First-principles data

Formula & System & Method & Remark & ΔE_rxn (electronic) [eV] & Free energy change of the reaction at 200 °C, 1 bar of each gas [eV] & Free energy change of the reaction at 300 °C, 1 bar of each gas [eV] & Free energy change of the reaction at 400 °C, 1 bar of each gas [eV] \\
\hline
reaction Ti(CH3)2Cp2(g) + 7/2 [Al(N(CH3)2)3]2(g) → Al3Ti(s) + 2 Al(N(CH3)2)2(CH3)(g) + 2 AlCp(g) + 17 CH3NCH2(g) + 17/2 H2(g) & - & r²SCAN+rVV10//rev-vdW-DF2 & this method missed its lab check, putting depositions too far uphill & 36.60 & 14.03 & 10.03 & 6.03 \\
reaction 3 AlH3(N(CH3)3)(g) + Ni(CO)4(g) → NiAl3(s) + 3 N(CH3)3(g) + 4 CO(g) + 9/2 H2(g) & - & r²SCAN+rVV10//rev-vdW-DF2 & this method missed its lab check, putting depositions too far uphill & 1.44 & -3.38 & -4.31 & -5.24 \\
the reaction RhH(PF3)4(g) + Al(N(CH3)2)3(g) → RhAl(s) + 4 PF3(g) + 3 CH3NCH2(g) + 2 H2(g) & - & optB88-vdW//rev-vdW-DF2 & this method missed its lab check, putting depositions too far uphill & 4.21 & -1.62 & -2.67 & -3.71 \\
reaction Ru(dmbd)(CO)3(g) + 6 Al(C2H5)3(g) → RuAl6(s) + dmbd(g) + 9 C2H4(g) + 9 C2H6(g) + 3 CO(g) & dmbd: 2,3-dimethylbutadiene & rev-vdW-DF2 & this method missed its lab check, putting depositions too far uphill & 1.81 & -7.80 & -9.67 & -11.48 \\